First-principles data

Formula	Space group	System	Functional	Remark	Result	experiment
Fe3Ni4Al	C2/m	Ga substituting for Al, 1 in 4	r2SCAN	-	electronic DOS in a window of about ±0.4 eV centered on the Fermi energy 0.590 states/eV per atom; spin polarisation of the electronic states near the Fermi level -47.91 %; cell spin magnetic moment 44.28 μB; largest atomic spin magnetic moment 3.035 μB	-
FeB4O7	Cmcm	Al substituting for Fe, 1 in 4	HSE12	doubtful	calculated maximum gap around the Fermi energy 1.676 eV	-
Ga3AlP2As2	P-4m2	Sn dopant on an As site (Sn_{As}), 1 of 8 replaced	r2SCAN	-	cell length a 3.939 angstrom; lattice constant c 11.28 angstrom; average nearest-neighbor distance at the 4-coordinate dopant site 2.577 angstrom; relative change in mean atomic volume 1.609 %	-
Mg3BN3	P63/mmc	Ti substituting for Mg (3-fold site), 1 in 24	r²SCAN+rVV10	doubtful: the run may have ended in a false, metastable or unconverged electronic or spin state	substitution energy E_sub 0.52 eV	-
Y2Pt2Sn	P4/mbm	(100) surface plane, film thickness 3.8 Å	r2SCAN	-	surface energy γ 1.43 J/m²	-
Au2SnSb	R3m	(11-20) surface, 6.2 Å film	HSE06	doubtful: it includes the strain energy of another functional's geometry	surface energy γ 0.45 J/m²	-
Zr2AgAl2	P4/mbm	(100) surface plane, film thickness 13.2 Å	HSE06	-	electronic DOS in a window of about ±0.2 eV centered on the Fermi energy 0.389 states/eV per atom	-
fergusonite lanthanum niobate	-	(110) surface plane, film thickness 14.6 Å	LDA	-	valence band maximum below the vacuum level 5.60 eV	-
Ir2Co3Ag	P3m1	(11-20) surface plane, film thickness 6.6 Å	PBEsol	-	electronic DOS in a window of about ±0.2 eV centered on the Fermi energy 1.224 states/eV per atom; spin polarisation of the electronic states near the Fermi level -31.20 %; largest atomic spin magnetic moment 1.928 μB	-
Ga5AlP6	Pmm2	N substituting for P (site 1 of 4), 1 in 12	r²SCAN+D4	-	substitution energy E_sub 0.17 eV	-
Hf3C2N	P-3m1	-	optB88-vdW	-	electronic DOS in a window of about ±0.4 eV centered on the Fermi energy 0.159 states/eV per atom	-
LaTi2Ir2	I4/mmm	neutral vacancy on the La sublattice (V_{La}), 25-atom cell, μi = μi(pure element)	r2SCAN	-	formation enthalpy 3.99 eV	-
BaLaTe2	P4/mmm	-	v2-sregTM	-	electronic DOS in a window of about ±0.4 eV centered on the Fermi energy 0.531 states/eV per atom	-
PtSeTe	P21/m	(010) surface plane, film thickness 7.8 Å	HSE06	-	electron work function 5.21 eV	-
PtPbAsO6	P312	neutral vacancy on the O sublattice (V_{O}), calculated in a cell of 27 atoms	PBEsol	-	mean outward relaxation of the nearest neighbours around the defect 0.141 angstrom; maximum host-atom displacement 0.307 angstrom	-
C15 ScIr2	Fd-3m	Mg substituting for Sc, 1 in 8	PBEsol	-	substitution energy E_sub 1.62 eV	-
ZrRhAs	P31m	neutral vacancy on the Zr sublattice (V_{Zr}), calculated in a cell of 27 atoms	r2SCAN	-	mean outward relaxation of the nearest neighbours around the defect 0.001 angstrom; maximum host-atom displacement 0.494 angstrom	-
BaSrCaRuO6	F-43m	-	r2SCAN	not the ground state	theoretical density 5.422 g/cm3; mean NN distance 2.143 angstrom; cell length a 8.272 angstrom; Ba–neighbour distance averaged over the 12 closest atoms 2.929 angstrom; Sr–neighbour distance averaged over the 12 closest atoms 2.929 angstrom	-
Hf2Zr2TiN5	I4mm	(110) surface plane, film thickness 9.0 Å	r²SCAN+SOC	doubtful: it includes the strain energy of another functional's geometry	surface energy γ 1.57 J/m²	-
Ta3Mo	Pmma	neutral vacancy on the Ta sublattice (V_{Ta}) (site 1 of 3), Mo-rich environment, 32 atoms per supercell	SCAN+rVV10	doubtful: it includes the strain energy of another functional's geometry	formation enthalpy 4.64 eV	-
La2PdCu3Sn4	C222	Ga dopant on a Sn site (Ga_{Sn}) (site 2 of 3), 1 of 12 replaced	PBEsol	-	electronic DOS in a window of about ±0.4 eV centered on the Fermi energy 0.449 states/eV per atom	-
Sc5PtAu4	P4/mmm	-	HSE06	-	electronic DOS in a window of about ±0.2 eV centered on the Fermi energy 0.466 states/eV per atom	-
Zr2NbIn	-	slab cut parallel to the (110) plane, approx. thickness 12 Å, Sn instead of the outermost In	MS-B86bl	-	calculated Eg 0.00 eV	-
SnHfSe3	P21/m	nanosheet, layer count 1	rVV10	-	valence band maximum below the vacuum level 5.18 eV	-
Hg5S2Te3	I-4m2	(100) surface, 4.4 Å film	LDA	doubtful: it includes the strain energy of another functional's geometry	surface energy γ 0.23 J/m²	-
AsP	C2/m	nanosheet, 5 layers thick	rVV10	-	cleavage energy 0.46 J/m²	-
Yb2Ni4SnPb	P4/mmm	-	PET-OMat-S (machine-learned potential)	-	volume 17.4 Å³ per atom	-
FeCoPtNi	I-4m2	-	PBEsol	-	c12 195.3 GPa; c13 187.3 GPa; c33 333.4 GPa; c44 145.0 GPa; largest atomic spin magnetic moment 2.829 μB; polycrystalline Poisson's ratio ν (Hill average) 0.304	-
titanium dioxide (TiO2)	Pnma	-	r2SCAN	-	cell length a 5.900 angstrom; length of lattice vector b 3.734 angstrom; lattice constant c 9.049 angstrom; theoretical density 2.662 g/cm3; mean NN distance 1.831 angstrom; shortest interatomic distance 1.776 angstrom	TiO2 (phase not stated): density = 4.17 g/cm³
Fe2Co3Pt4	C2/m	-	PET-OMat-S (machine-learned potential)	-	ΔEf -0.14 eV/atom	-
ZrTl2Ga	Fmmm	-	HSE06	-	calculated Eg 0.00 eV	-
orthorhombic silver indium selenide	-	-	PET-OMat-S (machine-learned potential)	-	ΔEf -0.43 eV/atom	AgInSe2 (I-42d): formation enthalpy = -241.8 kJ/mol, or -0.6265 eV/atom